Calculated properties

At the r²SCAN level, orthorhombic BiAlO₃ in Pcca (temperature: 300 K) shows a frequency below which heat is carried in 100 nm grains (50%) of 75 cm-1 and a frequency below which heat is carried in 100 nm grains (90%) of 363 cm-1. According to r²SCAN, RhAsP in P21/c (remark: without LO-TO splitting) has a highest zone-center phonon frequency of 458 cm-1.